DFT results

Compound & Space group & Method & Cell volume per atom [A^3/atom] \\
\hline
V$_2$PdNiSi$_2$ & R3m, no. 160 & PBEsol & 15 \\